Calculated properties

At the DFT (r2SCAN) level, CuGeSr in P-6m2, hexagonal shows a calculated energy gap of 0.00 eV. At the DFT (r2SCAN) level, Y4PtIn3 in P4/mmm shows an imaginary dielectric function ε2 (interband only) at 0.5 eV of 36, an imaginary dielectric function ε2 (interband only) at 0.75 eV of 47, an imaginary dielectric function ε2 (interband only) at 1 eV of 32, an imaginary dielectric function ε2 (interband only) at 1.25 eV of 25, an imaginary dielectric function ε2 (interband only) at 1.5 eV of 20 and an imaginary dielectric function ε2 (interband only) at 2 eV of 18.